crystal; space group; functional; result; experiment
beta-GaO(OH); -; G0W0@r2SCAN; "minimum direct gap from r²SCAN-based G₀W₀ 6.02 eV; G₀W₀/r²SCAN gap difference Eg(direct) − Eg(fundamental) 0.00 eV"; GaO(OH) (α, orthorhombic, Pnma): optical gap = 5.27 eV (direct allowed, sol-gel film on quartz annealed at 300 C, UV-VIS absorption)
ScAuSi; P-6m2; DFT-r2SCAN; enthalpy of formation -0.80 eV atom⁻¹; -
Ca2ScTaO6; R3; DFT-PBEsol; calculated band gap 4.10 eV; -
La2SiH2; P-3m1; DFT-r2SCAN; total magnetic moment per atom 0.00 μ_B/atom; -